Formula, Symmetry, Functional, Result
CrF5Pb, C2/c, r2SCAN+U, "electrons per atom (filled shells, Pb 6s) 1.9; band centre from the valence band top (filled shells, Pb 6s) -5.00 eV; electrons per atom (filled shells, Pb 6p) 0.6; band centre from the valence band top (filled shells, Pb 6p) -4.36 eV; electrons per atom (filled shells, Cr 3d) 3.8; band centre from the valence band top (filled shells, Cr 3d) -2.19 eV"
Ga4MgY, Immm, r2SCAN meta-GGA, "electrons per atom (filled shells, Y 4d) 2.3; band centre from the Fermi level (filled shells, Y 4d) -2.48 eV; electrons per atom (filled shells, Ga 4s) 1.1; band centre from the Fermi level (filled shells, Ga 4s) -6.96 eV; electrons per atom (filled shells, Ga 4p) 2.3; band centre from the Fermi level (filled shells, Ga 4p) -3.52 eV"
C11H4F3NS, P-1, r2SCAN+rVV10, "electrons per atom (filled shells, C 2p) 2.6; band centre from the valence band top (filled shells, C 2p) -5.25 eV; electrons per atom (filled shells, H 1s) 0.7; band centre from the valence band top (filled shells, H 1s) -5.68 eV; electrons per atom (filled shells, N 2p) 3.6; band centre from the valence band top (filled shells, N 2p) -4.32 eV"
CuGd2S4Tl, Cmcm, r2SCAN meta-GGA, "electrons per atom (filled shells, Tl 6s) 1.9; band centre from the valence band top (filled shells, Tl 6s) -4.50 eV; electrons per atom (filled shells, Tl 6p) 0.9; electrons per atom (filled shells, Gd 5d) 1.8; electrons per atom (filled shells, Gd 4f) 7.1; band centre from the valence band top (filled shells, Gd 4f) -5.06 eV"